| Crystal | Space group | Theory | Remark | Alloy formation enthalpy from the Pbcn parent compounds BiVO4 and SbVO4 [meV atom⁻¹] |
|---|---|---|---|---|
| Bi3SbV4O16 | No. 3 | PBEsol | doubtful: the cell and its end members may not have kept one structure | 0.685 |